DFT results

| crystal | system | functional | remark | result |
|---|---|---|---|---|
| interstitial H in non-crystalline In-Ge oxide of metal ratio In:Ge = 5:1 | mean over sites | DD-PBE0 | a learned potential made the glass; not checked against measurements; only 5 of 18 sites gave a value; in r2SCAN it would probably ionise first at some sites | smallest single-jump barrier for metal-bonded H to form a hydroxyl group, charge state -1 0.64 eV |
| F-doped amorphous In-Zn-O (one F_O, In:Zn = 1:2) | mean over sites | r2SCAN | a learned potential made the glass; not checked against measurements; a lower hop is often missed; one hop doesn't show how mobile it is | minimum single-hop activation energy for F migration, q = +1 1.17 eV |
| a-InGaZnO4 with interstitial H | mean over 7 sites with 2 Zn around the site | HSE06 | a learned potential made the glass; not checked against measurements; in r2SCAN it would probably ionise first at some sites | lowest Em for one H jump from metal to metal, charge -1 0.62 eV |
| interstitial Cl in non-crystalline In-Ga oxide of metal ratio In:Ga = 2:1 | mean over sites | HISS | a learned potential made the glass; not checked against measurements; a lower hop is often missed; one hop doesn't show how mobile it is; the sites that gave a value needn't be typical | minimum single-hop activation energy for Cl migration, q = -1 1.27 eV |
| oxygen vacancy in amorphous mixed In–W oxide, metal ratio In:W = 5:1 | mean over 6 sites with 4 In around the O site | HSE06 | a learned potential made the glass; not checked against measurements | smallest single-jump barrier for the vacancy to move, charge +2 0.64 eV |
| an O vacancy in amorphous In-Ga oxide (In:Ga = 1:1) | mean over 10 sites with 1 In + 2 Ga around the O site | HSE06 | a learned potential made the glass; not checked against measurements | smallest single-jump barrier for the vacancy to move, charge +2 0.80 eV |
| an O vacancy holding one H in amorphous In-Sn oxide (In:Sn = 5:1) | mean over sites | HSE06 (relaxed in HSE06) | a learned potential made the glass; not checked against measurements; in r2SCAN it would probably ionise first at some sites | smallest single-jump barrier for metal-bonded H to form a hydroxyl group, charge state +1 1.17 eV |
| a-In2O3 with interstitial Cl | mean over sites | HSE06 (relaxed in HSE06) | a learned potential made the glass; not checked against measurements; a lower hop is often missed; one hop doesn't show how mobile it is | minimum single-hop activation energy for Cl migration, q = -1 1.74 eV |
| F_O in amorphous In-Ga-Zn-O (In:Ga:Zn = 1:1:4) | mean over sites | HSE06 (relaxed in HSE06) | a learned potential made the glass; not checked against measurements; a lower hop is often missed; one hop doesn't show how mobile it is | minimum single-hop activation energy for F migration, q = +1 1.49 eV |
| O vacancy capturing one H in amorphous In-Sn-O (In:Sn = 1:1) | mean over sites | HSE06 | a learned potential made the glass; not checked against measurements | smallest single-jump barrier for metal-bonded H to form a hydroxyl group, charge state +1 0.83 eV |
| F on O's site in amorphous Ga2O3 | mean over sites | HISS | a learned potential made the glass; not checked against measurements; a lower hop is often missed; one hop doesn't show how mobile it is | minimum single-hop activation energy for F migration, q = +1 1.46 eV |
| F_i defect in amorphous In-Ga-Zn oxide, cation ratio In:Ga:Zn = 2:1:2 | mean over sites | HSE06 | a learned potential made the glass; not checked against measurements; a lower hop is often missed; one hop doesn't show how mobile it is | minimum single-hop activation energy for F migration, q = -1 0.77 eV |